Relaxed structures from a DFT study of a vacancy of O at the 180° domain wall on (100) in polar orthorhombic (Pca21) ZrO2

They can include metastable forms and reference structures, such as a clean host or a free molecule. Learned potentials proposed many of the starting structures, and made any amorphous part.

The defect with the wall at one place (O127Zr64), relaxed in r2SCAN+rVV10:
191
Lattice="5.0826 5.0604 0 -5.0826 5.0604 0 -0.0706 -0.079 42.0612" pbc="T T T"
Zr 0.068 4.955 0.167
Zr 0.068 10.015 0.167
O -2.807 5.818 0.614
O 2.274 5.818 0.614
O -1.267 3.431 1.272
O -1.267 8.492 1.272
O 1.274 3.619 1.375
O 1.274 8.679 1.375
O -0.477 0.782 1.968
O -0.476 5.842 1.969
Zr -2.448 4.922 2.462
Zr 2.634 4.922 2.462
Zr 0.048 2.577 2.792
Zr 0.048 7.637 2.792
O -3.116 6.671 3.271
O 1.967 6.671 3.27
O -1.197 3.961 3.877
O 3.885 3.962 3.877
O -3.744 3.941 4.019
O 1.339 3.941 4.019
O -0.611 1.59 4.566
O -0.611 6.65 4.566
Zr -2.476 2.575 5.087
Zr -2.476 7.635 5.087
Zr 0.067 4.925 5.421
Zr 0.067 9.985 5.421
O -3.157 5.915 5.935
O 1.925 5.915 5.934
O -1.2 3.549 6.489
O -1.2 8.61 6.489
O 1.341 3.555 6.659
O 1.342 8.615 6.659
O -0.62 0.856 7.199
O -0.619 5.917 7.199
Zr -2.474 4.928 7.724
Zr 2.609 4.928 7.724
Zr 0.066 2.574 8.054
Zr 0.066 7.634 8.054
O -3.161 6.645 8.577
O 1.922 6.645 8.577
O -1.199 3.948 9.118
O 3.884 3.948 9.118
O -3.741 3.95 9.292
O 1.342 3.95 9.292
O -0.617 1.585 9.839
O -0.617 6.646 9.839
Zr -2.474 2.575 10.358
Zr -2.474 7.636 10.358
Zr 0.071 4.928 10.689
Zr 0.071 9.989 10.689
O -3.151 5.913 11.209
O 1.931 5.913 11.21
O -1.197 3.558 11.753
O -1.197 8.618 11.753
O 1.344 3.55 11.915
O 1.343 8.61 11.916
O -0.595 0.848 12.494
O -0.596 5.908 12.494
Zr -2.472 4.927 12.992
Zr 2.611 4.927 12.992
Zr 0.078 2.581 13.322
Zr 0.078 7.64 13.322
O -3.111 6.681 13.819
O 1.972 6.682 13.819
O -1.207 3.93 14.394
O 3.875 3.93 14.394
O -3.751 3.983 14.518
O 1.333 3.982 14.518
O -0.488 1.64 15.181
O -0.489 6.7 15.181
Zr -2.477 2.568 15.616
Zr -2.477 7.627 15.615
Zr -4.985 4.911 15.938
Zr 0.099 4.912 15.938
O -2.826 5.772 16.344
O 2.259 5.773 16.343
O 1.249 3.344 17.088
O -1.292 3.671 17.086
O 1.249 8.405 17.088
O -1.292 8.729 17.085
O 0.235 0.713 17.831
O 0.238 5.773 17.83
Zr -2.683 4.913 18.236
Zr 2.4 4.913 18.236
Zr -0.109 2.569 18.559
Zr -0.108 7.628 18.559
O -2.098 6.702 18.993
O 2.982 6.704 18.991
O -3.917 3.986 19.658
O 1.166 3.986 19.657
O -1.377 3.933 19.778
O 3.705 3.933 19.775
O 0.522 1.626 20.356
O 0.522 6.687 20.358
Zr -2.663 2.584 20.851
Zr 2.419 2.585 20.851
Zr -0.115 4.931 21.184
Zr -0.114 9.991 21.181
O -1.997 5.909 21.679
O 3.089 5.909 21.672
O 1.155 3.554 22.261
O 1.155 8.613 22.264
O -1.389 3.563 22.416
O -1.386 8.618 22.41
O 0.554 0.852 22.969
O 0.558 5.917 22.97
Zr -2.658 4.928 23.483
Zr 2.431 4.936 23.482
Zr -0.112 2.585 23.817
Zr -0.113 7.643 23.813
O -1.974 6.65 24.327
O 3.093 6.668 24.322
O -3.927 3.955 24.902
O 1.153 3.977 24.883
O 3.691 3.954 25.032
O -1.387 3.957 25.054
O 0.583 1.614 25.586
O 0.544 6.677 25.623
Zr -2.656 2.58 26.128
Zr 2.44 2.583 26.104
Zr -0.116 4.94 26.439
Zr -0.083 9.992 26.422
O -1.951 5.937 26.975
O 3.089 5.908 26.969
O 1.144 3.543 27.513
O -1.468 3.53 27.685
O -1.32 8.616 27.666
O 0.555 0.823 28.213
O 0.602 5.935 28.212
Zr -2.685 4.926 28.733
Zr 2.449 4.92 28.732
Zr -0.122 2.564 29.077
Zr -0.142 7.598 29.093
O 3.131 6.618 29.619
O -2.006 6.663 29.593
O -3.939 3.9 30.078
O 1.142 3.942 30.132
O -1.397 3.935 30.317
O 3.684 3.944 30.326
O 0.574 1.564 30.838
O 0.569 6.622 30.869
Zr -2.666 2.56 31.374
Zr 2.415 2.57 31.382
Zr -0.125 4.912 31.709
Zr 4.951 4.925 31.705
O -1.973 5.914 32.235
O 3.117 5.917 32.246
O 1.137 3.546 32.773
O 1.137 8.618 32.751
O -1.406 3.544 32.954
O -1.403 8.609 32.955
O 0.567 0.857 33.485
O 0.569 5.913 33.494
Zr -2.668 4.924 34.011
Zr 2.416 4.922 34.02
Zr -0.129 2.566 34.346
Zr -0.129 7.624 34.341
O -1.977 6.637 34.871
O 3.107 6.635 34.877
O -3.945 3.935 35.399
O 1.138 3.937 35.409
O -1.403 3.945 35.582
O 3.68 3.944 35.583
O 0.561 1.575 36.132
O 0.557 6.638 36.134
Zr -2.669 2.57 36.648
Zr 2.415 2.569 36.649
Zr -0.127 4.92 36.982
Zr -0.127 9.98 36.981
O -1.989 5.905 37.504
O 3.094 5.906 37.505
O 1.141 3.553 38.049
O 1.141 8.615 38.046
O -1.405 3.533 38.193
O -1.405 8.594 38.193
O 0.514 0.825 38.798
O 0.515 5.885 38.799
Zr -2.651 4.917 39.278
Zr 2.432 4.918 39.278
Zr -0.154 2.572 39.608
Zr -0.154 7.632 39.608
O -2.126 6.713 40.101
O 2.957 6.713 40.102
O -3.876 3.875 40.693
O 1.206 3.876 40.694
O -1.336 4.063 40.798
O 3.747 4.063 40.798
O 0.206 1.676 41.455
O 0.205 6.737 41.455
Zr -2.671 2.539 41.903
Zr 2.412 2.54 41.903

The defect with the wall at one place (O127Zr64), relaxed in r2SCAN+rVV10:
191
Lattice="5.0826 5.0604 0 -5.0826 5.0604 0 -0.0706 -0.079 42.0612" pbc="T T T"
Zr 0.096 4.947 0.166
Zr 0.096 10.008 0.166
O -2.781 5.811 0.614
O 2.299 5.809 0.614
O -1.239 3.422 1.27
O -1.239 8.482 1.271
O 1.301 3.609 1.376
O 1.302 8.672 1.377
O -0.451 0.772 1.968
O -0.451 5.832 1.968
Zr -2.42 4.912 2.462
Zr 2.661 4.912 2.461
Zr 0.075 2.566 2.79
Zr 0.077 7.628 2.791
O -3.092 6.657 3.271
O 1.994 6.66 3.269
O -1.17 3.948 3.875
O 3.913 3.95 3.876
O -3.716 3.927 4.028
O 1.366 3.928 4.018
O -0.586 1.577 4.567
O -0.587 6.636 4.561
Zr -2.448 2.559 5.09
Zr -2.448 7.622 5.084
Zr 0.093 4.912 5.416
Zr 0.094 9.975 5.425
O -3.133 5.906 5.939
O 1.947 5.901 5.929
O -1.173 3.538 6.484
O -1.17 8.593 6.486
O 1.37 3.539 6.659
O 1.37 8.611 6.68
O -0.598 0.843 7.201
O -0.604 5.907 7.189
Zr -2.442 4.917 7.727
Zr 2.634 4.904 7.723
Zr 0.091 2.563 8.051
Zr 0.089 7.614 8.059
O -3.147 6.618 8.591
O 1.941 6.616 8.56
O -1.176 3.938 9.108
O 3.903 3.93 9.118
O 1.365 3.934 9.301
O -3.719 3.894 9.354
O -0.57 1.596 9.839
O -0.624 6.611 9.813
Zr -2.432 2.529 10.338
Zr -2.454 7.616 10.357
Zr -4.974 4.918 10.698
Zr 0.057 4.913 10.701
O -3.134 5.878 11.221
O 1.901 5.931 11.223
O -1.108 8.582 11.748
O -1.257 3.548 11.766
O 1.363 3.538 11.922
O -0.63 0.871 12.454
O -0.587 5.902 12.461
Zr -2.494 4.925 13.011
Zr 2.623 4.934 12.995
Zr 0.065 2.575 13.328
Zr 0.079 7.633 13.304
O 1.954 6.664 13.815
O -3.167 6.661 13.852
O -1.184 3.945 14.398
O 3.893 3.949 14.377
O -3.731 3.943 14.539
O 1.355 3.965 14.558
O -0.615 1.577 15.095
O -0.599 6.654 15.101
Zr -2.463 2.574 15.623
Zr -2.464 7.637 15.619
Zr 0.072 4.931 15.95
Zr 0.078 9.983 15.949
O -3.15 5.916 16.475
O 1.93 5.921 16.474
O -1.19 3.55 17.018
O -1.187 8.616 17.014
O 1.353 3.555 17.192
O 1.352 8.614 17.189
O -0.611 0.858 17.725
O -0.616 5.918 17.732
Zr -2.465 4.927 18.257
Zr 2.62 4.928 18.255
Zr 0.078 2.572 18.584
Zr 0.077 7.631 18.584
O -3.156 6.64 19.114
O 1.927 6.64 19.113
O -1.187 3.944 19.649
O 3.895 3.944 19.646
O -3.729 3.944 19.828
O 1.354 3.945 19.828
O -0.614 1.578 20.363
O -0.613 6.64 20.365
Zr -2.463 2.571 20.892
Zr -2.463 7.631 20.892
Zr -5.003 4.926 21.22
Zr 0.079 4.926 21.22
O -3.152 5.916 21.748
O 1.931 5.916 21.748
O -1.185 3.553 22.283
O -1.185 8.614 22.283
O 1.355 3.55 22.46
O 1.355 8.61 22.46
O -0.606 0.855 23.006
O -0.606 5.916 23.006
Zr -2.462 4.924 23.526
Zr 2.621 4.924 23.526
Zr 0.084 2.571 23.856
Zr 0.084 7.631 23.856
O -3.14 6.646 24.378
O 1.943 6.646 24.378
O -1.184 3.941 24.92
O 3.899 3.941 24.92
O -3.726 3.95 25.084
O 1.357 3.95 25.084
O -0.584 1.59 25.662
O -0.583 6.651 25.662
Zr -2.459 2.572 26.159
Zr -2.459 7.632 26.159
Zr -4.991 4.919 26.489
Zr 0.091 4.919 26.489
O -3.098 5.878 26.987
O 1.985 5.878 26.987
O -1.194 3.57 27.562
O -1.194 8.63 27.562
O 1.345 3.517 27.686
O 1.345 8.577 27.686
O -0.476 0.799 28.349
O -0.475 5.86 28.349
Zr -2.464 4.932 28.783
Zr 2.618 4.933 28.783
Zr 0.111 2.588 29.106
Zr 0.111 7.648 29.106
O -2.812 6.787 29.511
O 2.271 6.787 29.511
O -1.28 3.83 30.254
O 3.803 3.83 30.254
O -3.821 4.155 30.255
O 1.262 4.155 30.256
O 0.25 1.726 30.998
O 0.249 6.786 30.998
Zr -2.671 2.586 31.404
Zr 2.412 2.587 31.404
Zr -0.095 4.931 31.727
Zr -0.095 9.992 31.727
O -2.087 5.856 32.159
O 2.996 5.857 32.159
O 1.178 3.514 32.825
O 1.178 8.574 32.825
O -1.365 3.565 32.944
O -1.365 8.626 32.944
O 0.534 0.814 33.526
O 0.534 5.874 33.526
Zr -2.65 4.915 34.018
Zr 2.432 4.915 34.018
Zr -0.103 2.57 34.35
Zr -0.103 7.63 34.35
O -1.984 6.652 34.843
O 3.099 6.652 34.843
O -3.916 3.945 35.428
O 1.167 3.945 35.428
O -1.375 3.942 35.578
O 3.707 3.942 35.578
O 0.566 1.586 36.143
O 0.566 6.646 36.143
Zr -2.646 2.567 36.648
Zr 2.437 2.567 36.648
Zr -0.099 4.915 36.985
Zr -0.099 9.975 36.985
O -1.974 5.896 37.495
O 3.108 5.897 37.495
O 1.169 3.545 38.056
O 1.169 8.605 38.056
O -1.378 3.527 38.19
O -1.378 8.588 38.19
O 0.535 0.815 38.802
O 0.535 5.875 38.802
Zr -2.624 4.91 39.277
Zr 2.458 4.91 39.277
Zr -0.127 2.567 39.608
Zr -0.127 7.627 39.608
O -2.102 6.707 40.097
O 2.982 6.707 40.099
O -3.848 3.868 40.696
O 1.234 3.869 40.696
O -1.308 4.057 40.796
O 3.774 4.057 40.797
O 0.231 1.669 41.456
O 0.228 6.73 41.456
Zr -2.643 2.531 41.902
Zr 2.44 2.531 41.902

The defect with the wall at one place (O127Zr64), relaxed in r2SCAN+rVV10:
191
Lattice="5.0826 5.0604 0 -5.0826 5.0604 0 -0.0706 -0.079 42.0612" pbc="T T T"
Zr 0.07 4.957 0.168
Zr 0.07 10.018 0.168
O -2.806 5.821 0.615
O 2.277 5.82 0.615
O -1.264 3.434 1.273
O -1.264 8.494 1.273
O 1.276 3.622 1.376
O 1.276 8.682 1.376
O -0.474 0.784 1.97
O -0.474 5.845 1.97
Zr -2.446 4.925 2.463
Zr 2.637 4.925 2.463
Zr 0.051 2.58 2.793
Zr 0.051 7.64 2.793
O -3.113 6.673 3.271
O 1.97 6.673 3.271
O -1.195 3.964 3.878
O 3.888 3.964 3.878
O -3.741 3.944 4.021
O 1.341 3.944 4.021
O -0.608 1.592 4.567
O -0.608 6.653 4.567
Zr -2.473 2.577 5.088
Zr -2.473 7.638 5.088
Zr 0.069 4.927 5.423
Zr 0.069 9.988 5.422
O -3.155 5.918 5.936
O 1.928 5.917 5.935
O -1.198 3.552 6.49
O -1.198 8.612 6.489
O 1.344 3.557 6.66
O 1.344 8.618 6.66
O -0.617 0.859 7.2
O -0.617 5.919 7.2
Zr -2.471 4.93 7.725
Zr 2.612 4.93 7.725
Zr 0.069 2.576 8.055
Zr 0.069 7.636 8.055
O -3.158 6.647 8.578
O 1.925 6.647 8.578
O -1.196 3.95 9.119
O 3.886 3.95 9.119
O -3.738 3.951 9.293
O 1.345 3.951 9.293
O -0.614 1.587 9.841
O -0.614 6.648 9.84
Zr -2.472 2.578 10.36
Zr -2.472 7.638 10.359
Zr 0.074 4.931 10.69
Zr 0.074 9.991 10.69
O -3.149 5.915 11.211
O 1.934 5.915 11.21
O -1.195 3.56 11.754
O -1.195 8.62 11.754
O 1.346 3.552 11.917
O 1.346 8.612 11.917
O -0.594 0.85 12.496
O -0.594 5.911 12.495
Zr -2.469 4.929 12.993
Zr 2.614 4.929 12.993
Zr 0.081 2.583 13.323
Zr 0.08 7.643 13.324
O -3.11 6.681 13.821
O 1.973 6.683 13.82
O -1.204 3.933 14.395
O 3.878 3.931 14.394
O -3.748 3.983 14.521
O 1.335 3.983 14.519
O -0.487 1.644 15.183
O -0.49 6.699 15.183
Zr -2.473 2.57 15.616
Zr -2.477 7.628 15.618
Zr -4.985 4.915 15.94
Zr 0.106 4.915 15.94
O 2.261 5.772 16.337
O -2.838 5.777 16.351
O 1.251 3.348 17.093
O -1.291 3.681 17.084
O 1.253 8.409 17.093
O -1.288 8.725 17.08
O 0.218 0.709 17.838
O 0.245 5.78 17.835
Zr -2.683 4.908 18.238
Zr 2.411 4.921 18.236
Zr -0.109 2.575 18.561
Zr -0.105 7.632 18.557
O -2.096 6.699 18.987
O 2.965 6.722 18.982
O -3.912 3.984 19.677
O 1.169 4.008 19.658
O -1.374 3.939 19.777
O 3.704 3.932 19.757
O 0.535 1.649 20.347
O 0.497 6.712 20.387
Zr 2.431 2.588 20.834
Zr -2.668 2.589 20.862
Zr -0.117 4.938 21.172
Zr -0.09 9.994 21.157
O -1.982 5.92 21.676
O 3.061 5.896 21.675
O 1.145 3.538 22.258
O -1.467 3.533 22.413
O -1.323 8.617 22.395
O 0.542 0.819 22.951
O 0.584 5.924 22.951
Zr -2.689 4.926 23.462
Zr 2.443 4.918 23.462
Zr -0.123 2.566 23.807
Zr -0.142 7.601 23.822
O 3.121 6.621 24.34
O -2.013 6.667 24.313
O -3.94 3.905 24.81
O 1.141 3.945 24.867
O -1.398 3.935 25.047
O 3.682 3.944 25.056
O 0.57 1.567 25.57
O 0.564 6.627 25.599
Zr 2.413 2.57 26.111
Zr 2.415 7.622 26.103
Zr -0.126 4.913 26.439
Zr 4.951 4.926 26.434
O -1.974 5.916 26.962
O 3.116 5.919 26.974
O 1.137 3.546 27.502
O 1.137 8.618 27.48
O -1.407 3.548 27.686
O -1.404 8.613 27.687
O 0.569 0.858 28.211
O 0.572 5.914 28.22
Zr -2.67 4.925 28.742
Zr 2.415 4.923 28.75
Zr -0.128 2.566 29.075
Zr -0.127 7.624 29.069
O -1.971 6.633 29.603
O 3.113 6.631 29.609
O -3.945 3.936 30.126
O 1.138 3.938 30.136
O -1.404 3.94 30.321
O 3.68 3.938 30.322
O 0.572 1.57 30.849
O 0.569 6.634 30.851
Zr -2.668 2.567 31.382
Zr 2.416 2.567 31.383
Zr -0.126 4.924 31.709
Zr -0.127 9.984 31.708
O -1.972 5.917 32.241
O 3.112 5.917 32.241
O 1.139 3.552 32.771
O 1.139 8.614 32.769
O -1.402 3.55 32.955
O -1.402 8.61 32.955
O 0.567 0.858 33.489
O 0.568 5.918 33.489
Zr -2.666 4.925 34.017
Zr 2.417 4.925 34.018
Zr -0.127 2.569 34.346
Zr -0.127 7.629 34.346
O -1.977 6.639 34.874
O 3.106 6.639 34.875
O -3.943 3.94 35.407
O 1.14 3.941 35.408
O -1.401 3.948 35.583
O 3.682 3.948 35.584
O 0.56 1.58 36.134
O 0.559 6.641 36.135
Zr -2.667 2.572 36.65
Zr 2.416 2.572 36.65
Zr -0.125 4.923 36.984
Zr -0.125 9.983 36.984
O -1.988 5.908 37.505
O 3.095 5.908 37.505
O 1.143 3.556 38.05
O 1.143 8.617 38.05
O -1.403 3.536 38.194
O -1.403 8.596 38.194
O 0.516 0.827 38.8
O 0.516 5.887 38.8
Zr -2.649 4.92 39.279
Zr 2.434 4.92 39.279
Zr -0.152 2.574 39.609
Zr -0.152 7.635 39.609
O -2.124 6.716 40.102
O 2.959 6.716 40.102
O -3.874 3.878 40.695
O 1.208 3.878 40.695
O -1.333 4.066 40.799
O 3.749 4.066 40.799
O 0.207 1.679 41.457
O 0.208 6.739 41.456
Zr -2.668 2.542 41.904
Zr 2.415 2.542 41.904

The defect with the wall at one place (O127Zr64), relaxed in r2SCAN+rVV10:
191
Lattice="5.0826 5.0604 0 -5.0826 5.0604 0 -0.0706 -0.079 42.0612" pbc="T T T"
Zr 0.071 4.959 0.168
Zr 0.071 10.019 0.168
O -2.805 5.822 0.615
O 2.277 5.822 0.615
O -1.264 3.435 1.272
O -1.264 8.496 1.272
O 1.277 3.623 1.376
O 1.277 8.683 1.376
O -0.474 0.786 1.969
O -0.474 5.846 1.969
Zr -2.446 4.927 2.463
Zr 2.637 4.927 2.463
Zr 0.051 2.581 2.793
Zr 0.051 7.641 2.793
O -3.113 6.675 3.271
O 1.969 6.675 3.271
O -1.195 3.966 3.878
O 3.888 3.966 3.878
O -3.741 3.945 4.021
O 1.341 3.945 4.021
O -0.609 1.593 4.566
O -0.609 6.654 4.566
Zr -2.473 2.579 5.088
Zr -2.473 7.639 5.088
Zr 0.069 4.929 5.422
Zr 0.069 9.989 5.422
O -3.156 5.92 5.936
O 1.926 5.92 5.936
O -1.198 3.553 6.489
O -1.198 8.614 6.489
O 1.344 3.56 6.662
O 1.344 8.62 6.662
O -0.62 0.861 7.198
O -0.62 5.922 7.198
Zr -2.471 4.932 7.726
Zr 2.611 4.933 7.726
Zr 0.068 2.577 8.055
Zr 0.068 7.637 8.055
O -3.163 6.646 8.581
O 1.92 6.646 8.581
O -1.197 3.952 9.118
O 3.886 3.952 9.118
O -3.738 3.951 9.298
O 1.345 3.951 9.298
O -0.622 1.586 9.834
O -0.623 6.646 9.834
Zr -2.472 2.579 10.362
Zr -2.472 7.639 10.361
Zr 0.07 4.934 10.69
Zr 0.07 9.994 10.69
O -3.162 5.925 11.218
O 1.921 5.924 11.217
O -1.195 3.562 11.753
O -1.195 8.622 11.752
O 1.345 3.559 11.93
O 1.345 8.62 11.931
O -0.616 0.864 12.476
O -0.616 5.925 12.476
Zr -2.472 4.935 12.997
Zr 2.611 4.934 12.996
Zr 0.074 2.58 13.326
Zr 0.074 7.641 13.326
O -3.149 6.656 13.849
O 1.934 6.658 13.846
O -1.194 3.952 14.389
O 3.889 3.952 14.388
O -3.737 3.96 14.556
O 1.346 3.96 14.554
O -0.595 1.602 15.133
O -0.594 6.661 15.133
Zr -2.469 2.584 15.629
Zr -2.468 7.646 15.632
Zr -5.002 4.932 15.96
Zr 0.082 4.93 15.958
O -3.11 5.893 16.458
O 1.971 5.892 16.451
O -1.205 3.585 17.03
O -1.2 8.644 17.027
O 1.336 3.533 17.158
O 1.336 8.596 17.16
O -0.493 0.818 17.825
O -0.49 5.874 17.828
Zr -2.473 4.943 18.253
Zr 2.608 4.952 18.254
Zr 0.101 2.605 18.579
Zr 0.111 7.656 18.577
O -2.829 6.798 18.977
O 2.227 6.802 18.971
O -1.293 3.845 19.72
O 3.788 3.833 19.706
O -3.829 4.165 19.741
O 1.247 4.183 19.724
O 0.253 1.765 20.474
O 0.248 6.828 20.512
Zr 2.402 2.601 20.859
Zr 2.38 7.665 20.883
Zr -0.114 4.95 21.185
Zr -0.09 10.008 21.173
O -2.09 5.877 21.615
O 2.962 5.864 21.634
O 1.157 3.52 22.292
O -1.452 3.558 22.41
O -1.317 8.637 22.396
O 0.512 0.795 22.984
O 0.536 5.888 22.984
Zr -2.693 4.925 23.468
Zr 2.435 4.916 23.468
Zr -0.126 2.571 23.809
Zr -0.141 7.606 23.82
O 3.099 6.637 24.321
O -2.028 6.678 24.29
O -3.938 3.907 24.818
O 1.142 3.949 24.881
O -1.399 3.937 25.048
O 3.683 3.944 25.054
O 0.561 1.574 25.576
O 0.553 6.636 25.605
Zr 2.412 2.572 26.111
Zr 2.413 7.623 26.104
Zr -0.124 4.913 26.44
Zr 4.953 4.925 26.435
O -1.98 5.913 26.955
O 3.11 5.915 26.966
O 1.14 3.544 27.507
O 1.139 8.617 27.483
O -1.405 3.548 27.686
O -1.402 8.612 27.686
O 0.565 0.855 28.213
O 0.57 5.913 28.221
Zr -2.669 4.926 28.741
Zr 2.417 4.923 28.75
Zr -0.126 2.567 29.075
Zr -0.126 7.625 29.07
O -1.972 6.634 29.6
O 3.112 6.632 29.606
O -3.943 3.938 30.127
O 1.14 3.94 30.137
O -1.402 3.941 30.32
O 3.682 3.939 30.321
O 0.573 1.572 30.849
O 0.569 6.636 30.852
Zr -2.667 2.568 31.382
Zr 2.417 2.568 31.383
Zr -0.125 4.924 31.709
Zr -0.125 9.985 31.708
O -1.971 5.917 32.239
O 3.112 5.918 32.24
O 1.141 3.552 32.771
O 1.141 8.615 32.769
O -1.401 3.551 32.954
O -1.4 8.611 32.954
O 0.568 0.858 33.489
O 0.569 5.918 33.489
Zr -2.664 4.926 34.017
Zr 2.419 4.925 34.017
Zr -0.126 2.57 34.346
Zr -0.126 7.63 34.346
O -1.976 6.641 34.873
O 3.107 6.64 34.874
O -3.941 3.941 35.407
O 1.141 3.942 35.408
O -1.399 3.949 35.583
O 3.683 3.949 35.583
O 0.561 1.581 36.134
O 0.56 6.642 36.134
Zr -2.666 2.573 36.65
Zr 2.417 2.573 36.65
Zr -0.124 4.924 36.984
Zr -0.124 9.984 36.983
O -1.987 5.909 37.505
O 3.096 5.909 37.505
O 1.144 3.557 38.05
O 1.144 8.618 38.049
O -1.402 3.537 38.194
O -1.402 8.597 38.194
O 0.517 0.828 38.799
O 0.517 5.888 38.799
Zr -2.648 4.921 39.279
Zr 2.435 4.921 39.279
Zr -0.151 2.576 39.609
Zr -0.151 7.636 39.609
O -2.123 6.717 40.102
O 2.96 6.717 40.102
O -3.873 3.879 40.694
O 1.209 3.879 40.695
O -1.333 4.067 40.799
O 3.75 4.067 40.799
O 0.209 1.68 41.456
O 0.209 6.741 41.456
Zr -2.668 2.543 41.904
Zr 2.415 2.543 41.904

The defect with the wall at one place (O127Zr64), relaxed in r2SCAN+rVV10:
191
Lattice="5.0826 5.0604 0 -5.0826 5.0604 0 -0.0706 -0.079 42.0612" pbc="T T T"
Zr 0.071 4.959 0.168
Zr 0.071 10.019 0.168
O -2.806 5.821 0.615
O 2.277 5.821 0.615
O -1.264 3.434 1.272
O -1.264 8.494 1.272
O 1.276 3.622 1.377
O 1.276 8.682 1.377
O -0.475 0.784 1.969
O -0.475 5.845 1.969
Zr -2.446 4.925 2.462
Zr 2.637 4.925 2.462
Zr 0.051 2.579 2.792
Zr 0.051 7.64 2.792
O -3.114 6.673 3.271
O 1.969 6.673 3.271
O -1.195 3.963 3.877
O 3.888 3.963 3.877
O -3.741 3.943 4.02
O 1.341 3.943 4.02
O -0.61 1.591 4.565
O -0.61 6.651 4.565
Zr -2.474 2.576 5.087
Zr -2.474 7.636 5.087
Zr 0.068 4.926 5.42
Zr 0.068 9.986 5.42
O -3.157 5.917 5.935
O 1.925 5.917 5.935
O -1.198 3.55 6.487
O -1.198 8.61 6.487
O 1.344 3.557 6.66
O 1.344 8.617 6.66
O -0.621 0.858 7.195
O -0.621 5.918 7.196
Zr -2.472 4.928 7.723
Zr 2.611 4.928 7.723
Zr 0.067 2.573 8.052
Zr 0.067 7.633 8.052
O -3.165 6.64 8.579
O 1.918 6.641 8.579
O -1.197 3.947 9.115
O 3.886 3.947 9.115
O -3.738 3.945 9.297
O 1.345 3.945 9.296
O -0.625 1.581 9.829
O -0.625 6.641 9.828
Zr -2.473 2.573 10.359
Zr -2.473 7.633 10.359
Zr 0.069 4.929 10.686
Zr 0.069 9.989 10.686
O -3.166 5.921 11.216
O 1.916 5.921 11.216
O -1.196 3.556 11.748
O -1.195 8.616 11.747
O 1.345 3.555 11.931
O 1.346 8.617 11.932
O -0.623 0.861 12.465
O -0.624 5.921 12.465
Zr -2.471 4.928 12.994
Zr 2.611 4.929 12.993
Zr 0.07 2.573 13.32
Zr 0.072 7.633 13.321
O -3.163 6.641 13.85
O 1.923 6.644 13.848
O -1.194 3.945 14.384
O 3.889 3.945 14.382
O -3.736 3.946 14.566
O 1.346 3.948 14.56
O -0.616 1.583 15.108
O -0.615 6.641 15.104
Zr -2.47 2.572 15.629
Zr -2.47 7.634 15.625
Zr -5.006 4.929 15.957
Zr 0.074 4.927 15.955
O -3.146 5.912 16.478
O 1.933 5.91 16.471
O -1.194 3.557 17.022
O -1.19 8.616 17.015
O 1.348 3.546 17.182
O 1.347 8.614 17.196
O -0.586 0.845 17.765
O -0.598 5.908 17.759
Zr -2.47 4.928 18.261
Zr 2.617 4.918 18.255
Zr 0.082 2.58 18.591
Zr 0.083 7.634 18.591
O -3.102 6.68 19.087
O 1.982 6.673 19.063
O -1.206 3.944 19.658
O 3.877 3.926 19.655
O -3.747 3.95 19.83
O 1.334 3.989 19.788
O -0.452 1.678 20.458
O -0.469 6.7 20.451
Zr -2.464 2.553 20.855
Zr -2.473 7.628 20.88
Zr -4.981 4.915 21.213
Zr 0.082 4.901 21.205
O -2.818 5.78 21.608
O 2.266 5.776 21.62
O -1.237 8.707 22.345
O 1.243 3.357 22.354
O -1.359 3.647 22.363
O 0.222 0.72 23.1
O 0.22 5.776 23.088
Zr -2.698 4.915 23.494
Zr 2.405 4.901 23.503
Zr -0.123 2.567 23.827
Zr -0.132 7.613 23.853
O -2.144 6.739 24.25
O 2.956 6.7 24.257
O -3.931 3.95 24.878
O 1.153 3.989 24.92
O 3.692 3.945 25.05
O -1.391 3.926 25.053
O 0.505 1.62 25.621
O 0.504 6.673 25.645
Zr -2.679 2.574 26.117
Zr 2.404 2.58 26.117
Zr -0.126 9.988 26.447
Zr -0.13 4.918 26.453
O -2.01 5.905 26.942
O 3.085 5.908 26.948
O 1.139 3.546 27.526
O 1.14 8.615 27.512
O -1.406 3.555 27.692
O -1.402 8.617 27.685
O 0.55 0.851 28.23
O 0.553 5.91 28.237
Zr -2.672 4.929 28.751
Zr 2.413 4.926 28.752
Zr -0.126 2.574 29.083
Zr -0.126 7.633 29.079
O -1.981 6.644 29.599
O 3.101 6.642 29.603
O -3.942 3.946 30.142
O 1.141 3.948 30.148
O -1.402 3.946 30.325
O 3.681 3.945 30.323
O 0.566 1.581 30.859
O 0.562 6.645 30.861
Zr -2.668 2.573 31.387
Zr 2.416 2.573 31.387
Zr -0.124 4.928 31.715
Zr -0.125 9.989 31.714
O -1.975 5.92 32.242
O 3.108 5.92 32.242
O 1.141 3.555 32.778
O 1.141 8.617 32.777
O -1.4 3.554 32.957
O -1.4 8.614 32.957
O 0.566 0.86 33.495
O 0.567 5.92 33.495
Zr -2.665 4.928 34.021
Zr 2.418 4.928 34.021
Zr -0.126 2.573 34.35
Zr -0.125 7.633 34.349
O -1.977 6.644 34.876
O 3.106 6.644 34.877
O -3.941 3.945 35.412
O 1.142 3.945 35.413
O -1.399 3.951 35.585
O 3.683 3.951 35.585
O 0.56 1.584 36.138
O 0.559 6.645 36.138
Zr -2.666 2.575 36.652
Zr 2.417 2.575 36.652
Zr -0.123 4.926 36.986
Zr -0.123 9.986 36.986
O -1.988 5.91 37.507
O 3.095 5.91 37.507
O 1.144 3.558 38.053
O 1.144 8.619 38.052
O -1.402 3.538 38.195
O -1.402 8.598 38.195
O 0.517 0.829 38.802
O 0.517 5.889 38.802
Zr -2.648 4.922 39.281
Zr 2.435 4.922 39.281
Zr -0.151 2.576 39.61
Zr -0.151 7.637 39.61
O -2.123 6.718 40.103
O 2.96 6.717 40.103
O -3.873 3.879 40.696
O 1.209 3.879 40.696
O -1.333 4.068 40.8
O 3.75 4.068 40.8
O 0.208 1.681 41.457
O 0.208 6.741 41.457
Zr -2.668 2.543 41.904
Zr 2.415 2.543 41.904
